Calculated properties

We ran DFT (r2SCAN) on LiRh$_7$O$_{12}$ [#146] (remark: the magnetic order is undecided) and found that its largest atomic moment is 0.21 μB, its magnetisation is 0.00 T, its size of the spin polarisation at Fermi level is 0.00 % and its lead of parallel spins over the best other order is -2 meV per magnetic atom.
We ran DFT (r2SCAN) on NiRh3O8 [P2] and found that its largest atomic moment is 0.86 μB, its magnetisation is 0.29 T, its size of the spin polarisation at Fermi level is 88 % and its lead of parallel spins over the best other order is -22 meV per magnetic atom.
We ran DFT (r2SCAN) on BaPtGe [#187] and found that its largest atomic moment is 0.04 μB, its magnetisation is 0.03 T and its size of the spin polarisation at Fermi level is 20 %.
When RbNi12CuZn9Sb2 [Pmm2] is calculated with DFT (r2SCAN) (remark: the magnetic order is undecided), the largest atomic moment is 0.58 μB, the magnetisation is 0.03 T, the size of the spin polarisation at Fermi level is 27 % and the lead of parallel spins over the best other order is 0.0 meV per magnetic atom.
We ran DFT (r2SCAN) on CoZn [I41/amd] (remark: the magnetic order is undecided) and found that its largest atomic moment is 1.66 μB, its magnetisation is 0.75 T, its size of the spin polarisation at Fermi level is 61 % and its lead of parallel spins over the best other order is 1 meV per magnetic atom.
When ZnFe$_7$Si$_4$O$_{16}$ [#7] is calculated with r2SCAN+U, the largest atomic moment is 3.49 μB, the magnetisation is 0.00 T and the lead of parallel spins over the best other order is -12 meV per magnetic atom.
We ran r2SCAN+U on Cs$_3$VMo$_2$(SO$_4$)$_6$ [#2] (remark: the magnetic order is undecided) and found that its largest atomic moment is 1.80 μB, its magnetisation is 0.17 T and its lead of parallel spins over the best other order is 0.0 meV per magnetic atom.
We ran DFT (r2SCAN) on Ca$_3$Ga$_2$ [#136] (remark: the magnetic order is undecided) and found that its largest atomic moment is 0.15 μB, its magnetisation is 0.05 T and its size of the spin polarisation at Fermi level is 42 %.